Simulation summary

YGa2 (P6/mmm, No. 191) by r²SCAN → abs. cross section per particle volume (small sphere in water, 400–700 nm) 14 μm²/μm³, abs. cross section per particle volume (small sphere in water, 700–1350 nm) 6.9 μm²/μm³
Li3Ni(AsO4)(CO3) (P21/m, No. 11) by r2SCAN+U → mh* normal to the bc plane 7.7 m_0, effective hole mass parallel to b 9.6 m_0, c-axis hole effective mass 38 m_0
KCo2ScF8 (C2/m) by r2SCAN+U shifted to the HSE06 gap → lowest photon energy with direct absorption coefficient α_dir ≥ 1 μm⁻¹ 5.38 eV, calculated offset of the absorption onset above the band gap 0.05 eV, lowest photon energy with direct absorption coefficient α_dir ≥ 10 μm⁻¹ 7.11 eV, absorption coefficient at 589 nm from direct transitions 0.00 per μm, maximum theoretical PV efficiency for a 0.5-micrometer-thick absorber (direct absorption only) 0.0 %
LaNi3Zn9 (C2/m, No. 12) by r²SCAN → DOS at the Fermi level 0.46 per eV per atom
TiMnFeSi (F-43m, No. 216) by r²SCAN → minimum manganese–silicon bond distance d_min 2.47 Å, minimum titanium–iron bond distance d_min 2.47 Å, minimum titanium–manganese bond distance d_min 2.47 Å
Rb2Cd2Te2Se (C2/m, No. 12) by r2SCAN+rVV10 → electron band mass 0.27 m_0
LaAg2 (P6/mmm, No. 191) by r²SCAN → ρλ along the worst axis 17.7 ×10⁻¹⁶ Ω m²
ordered WTe0.5Se1.5 (Pm, No. 6) by r2SCAN+rVV10 → compression modulus 45 GPa